Nb3WTe6Se2 [Imm2] was studied in r2SCAN+rVV10, where its V/N equals 25.4 A^3/atom. SrMg2Cu9 [P6_3/mmc] was studied in r2SCAN meta-GGA, where its V/N equals 14.8 A^3/atom. Within r2SCAN meta-GGA, Ba4Pd4Ga [P42/n] is found to have a V/N of 29.7 A^3/atom. ordered PdIn0.25Al0.75 [R3] was studied in r2SCAN meta-GGA, where its V/N equals 15.3 A^3/atom. ScNi4Pt [F-43m] was studied in r2SCAN meta-GGA, where its V/N equals 12.6 A^3/atom. Li4Sn3O8 [R-3m] was studied in r2SCAN meta-GGA, where its V/N equals 11.3 A^3/atom. Within r2SCAN meta-GGA, Pd6PtZn2 [P4_2/mnm] is found to have a V/N of 14.6 A^3/atom. Tl3S5 [P-1] was studied in r2SCAN+rVV10, where its V/N equals 26.4 A^3/atom.